compound	system	functional	remark	lg(r_net / s⁻¹) per site, competing pathways excluded, T = 150 °C	lg(r_net / s⁻¹) per site, competing pathways excluded, T = 250 °C	lg(r_net / s⁻¹) per site, competing pathways excluded, T = 350 °C
OH-terminated amorphous SiO₂ (4.1 OH nm⁻²)	reaction Mo(CO)6 → Mo(CO)5* + CO at a full inhibitor layer of trimethoxy(phenyl)silane (bound by SiPh(OMe)3 + H* → SiC8H11O2* + CH4O; 2.1 per nm²), 1.45 nm² cell, gas at 10 Pa	transition-state theory on HSE06-D3(BJ)//r²SCAN+rVV10	not checked against measurements; from a constrained structure, not a true saddle; one patch of a glass that a learned potential made; the slab has a lower form; with estimated vibrations	-17.8	-14.5	-12.2